DFT results

DFT-r2SCAN run on TiMnGa [P63/mmc] finished: mean imaginary part of the interband dielectric function from 800 to 2500 nm = 29
DFT-r2SCAN run on Y7Ga3N2 [No. 65] finished: mean imaginary part of the interband dielectric function from 800 to 2500 nm = 20
DFT-r2SCAN run on BaPt [P63/mmc] finished: mean imaginary part of the interband dielectric function from 800 to 2500 nm = 19
DFT-r2SCAN run on Sc4Pd2PtAg [No. 166] finished: mean imaginary part of the interband dielectric function from 800 to 2500 nm = 22